amorphous SiO2 slab bearing 4.1 OH per square nanometer of surface, band of the symmetric C-H stretch of CH2 bonded to C and Si (one mode per cell) at the reacting site before the step O-H* + O-Si(nPr)Cl2* → (O)2Si(nPr)Cl* + HCl (earlier: Si(nPr)Cl3 binds at O-H and loses Cl as HCl), cell area 1.5 nm² / rev-vdW-DF2 (remark: not checked against measurements; one small patch, and a learned potential made the glass) / absolute IR intensity A per cell (E-field perpendicular to the surface): 0.0 km/mol